Calculated properties

Q: What does rev-vdW-DF2//r2SCAN+rVV10 give for the reaction Al(SCH3)* + 2 F* → Al vacancy + AlF2(SCH3)(g) at a top Al atom (originally bonded to 3 O and 3 F) on fluorinated α-Al₂O₃(0001) with 15.3×10¹⁴ F/cm² (1.37 nm² cell) (remark: not checked against measurements)?
A: The desorption energy of the etch product is 3.13 eV.

Q: What does r2SCAN+rVV10 give for the etch step SF6(g) → F (on 1 Si) + SF5 (on 1 N and 1 Si) (SF6 breaking its S-F bond) on clean (0001) face of beta-Si₃N₄ (1.50 nm² cell) (remark: the surface is metastable, as it has a lower form)?
A: The highest occupied level of the slab (before the step, relative to vacuum) is -6.21 eV, the lowest unoccupied level of the slab (before the step, relative to vacuum) is -3.34 eV, the highest occupied level of the slab (after the step, with any gaseous product gone, relative to vacuum) is -5.96 eV and the lowest unoccupied level of the slab (after the step, with any gaseous product gone, relative to vacuum) is -4.94 eV.

Q: What does HSE06 ΔSCF on r2SCAN+rVV10 geometries give for an N atom (in C4H13N2OSn; bonded to 2 C and Sn, and to In of the surface) of the adsorbed product of the step O-Sn(NMe2)3* + H2O → O-Sn(NMe2)2(OH)* + HNMe2 (earlier: Sn(NMe2)4 binds at O-H and loses NMe2 as HNMe2) on hydroxylated (111)-oriented slab of bixbyite In₂O₃ with 3.4 bridged OH groups per nm² (coverage 0.56 per nm²) (remark: its lab check passed, but had no case like this; the product may have lower forms)?
A: The core-level N 1s binding energy (from the vacuum level of the adsorbate-free surface, calibrated to one measured line) is 402.64 eV.

Q: What does a mean-field microkinetic model on RPBE//rev-vdW-DF2 (worse than guessing on published processes) give for thermal ALD of Ir on Ir(211) from Ir(CH2CHCHCH2)Cp, then O2, then H2 (doses: 10 Pa for 2 s then 100 Pa for 10 s then 100 Pa for 10 s, with 5 s purges) (remark: this model missed its lab check; every site acts as a step edge in the model; the precursor already loosens a ligand as it lands; the model has no sink for the precursor's carbon, so any that stays limits growth; etching; that may be false, as this functional puts deposition too far uphill; etching may be this functional's error)?
A: The net Ir growth per cycle (300 °C) is -4600 atoms/nm² and the net Ir growth per cycle (400 °C) is -23000 atoms/nm².